How well do first-principles methods describe TeSeO4 (Cc)?

Density
- calculated, r2SCAN: 4.76 g/cm³
- calculated, r2SCAN+rVV10: 4.95 g/cm³
- measured: 4.927 g/cm³ (X-ray diffraction)